DFT results

| formula | system | functional | remark | result |
|---|---|---|---|---|
| α-cristobalite SiO2(101) with 4.9 single silanols per nm² | C atom (in C4H11N2, which has no bond to the surface; bonded to 2 N and C) of reacted N,N'-dimethylacetamidine (turned into C4H11N2 (with H from the slab, with no bond to the surface)), coverage 0.61 per nm² | PBEsol ΔSCF on r2SCAN+rVV10 geometries | its lab check passed, but had no case like this; other products may be lower; less sure, as electrons probably drifted into a level that the hole pulls down | C 1s binding energy (referenced to the vacuum level of the adsorbate-free surface, calibrated to one measured line) 293.65 eV |
| bare monoclinic HfO2(-111) | C atom (in C4H12NSi; bonded to 3 H and Si; one of 2 alike) of reacted SiMe2(NMe2)2 (split into C4H12NSi (on Hf and O) and C2H6N (on Hf)), coverage 0.76 per nm² | HSE06 ΔSCF on r2SCAN+rVV10 geometries | its lab check passed, but had no case like this; other products may be lower | C 1s binding energy (referenced to the vacuum level of the adsorbate-free surface, calibrated to one measured line) 289.94 eV |
| OH-terminated amorphous Al₂O₃ (7.2 OH nm⁻²) | C atom (bonded to H, C and N; one of 2 alike) of intact adsorbed 1,3-dimethylimidazol-2-ylidene, adsorbed at an areal density of 0.90/nm² | r2SCAN ΔSCF on r2SCAN+rVV10 geometries | one small patch, and a learned potential made the glass; the surface is metastable, as it has a lower form | C 1s binding energy (referenced to the vacuum level of the adsorbate-free surface, calibrated to one measured line) 291.65 eV |
| bare Ru(0001) | C atom (in CH3Ga; bonded to 3 H and Ga) of reacted GaMe3 (split into CH3Ga (on Ru) and 2 × CH3 (on Ru)), coverage 0.99 per nm² | PBEsol ΔSCF on r2SCAN+rVV10 geometries | its lab check passed, but had no case like this; other products may be lower | C 1s binding energy (referenced to the Fermi level, calibrated to one measured line) 283.80 eV |